DFT results

formula & system & functional & remark & result \\
\hline
atomic H adsorbed on Mo(110) precovered with 8.0 H per nm² & 1.12 nm² cell & optB88-vdW//rev-vdW-DF2 & the same calculation in rev-vdW-DF2 missed its lab check on clean surfaces & formation energy w.r.t. H2 gas -0.60 eV; change in adsorbate binding energy from the clean surface (positive = weakened, negative = strengthened) 0.07 eV \\
(111) surface of iridium with 25% of its fcc hollows occupied by oxygen in a 2×2 superstructure & Ge atom (in GeH2; bonded to 2 H, and to 2 Ir of the surface) of reacted GeH4 (split into GeH2 (on Ir) and 2 × H (on Ir)), coverage 0.98 × 10¹⁴ cm⁻² & r2SCAN on r2SCAN+rVV10 geometries & other products may be lower & Ge Bader charge (ground state) 1.03 e; Bader charge of Ge with the core hole (hole charge included) 0.77 e; screening electrons gained by the adsorbate with the core hole (Bader count, which overstates charge transfer) 1.07 \\
gas-phase reaction SiMe(NMe2)3 + NH3 → SiMe(NH2)(NMe2)2 + HNMe2 & - & ωB97M-V//PBE0-D3(BJ) & not checked against measurements; the barrier from the reactants' complex may be much higher & one-step activation enthalpy at 298 K relative to the separated reactants 150.9 kJ mol⁻¹; ΔG^‡ at 298 K, 1 bar for one step, referenced to isolated reactants 202 kJ mol⁻¹; ΔG^‡ at 500 K, 1 bar for one step, referenced to isolated reactants 236 kJ mol⁻¹; ΔG^‡ at 700 K, 1 bar for one step, referenced to isolated reactants 268 kJ mol⁻¹ \\
M-phase (P21/c) HfO2 (110) film with 8 layers of metal ions and vacuum on both sides & 38 Å² surface cell, 3 × (one O swapped for 2 F) on each of the top and bottom faces & one-shot HSE06 on r2SCAN+rVV10 orbitals and geometries & this method missed its lab check; the k-mesh can miss a band edge & IP (bulk VBM, average of both sides) 10.66 eV \\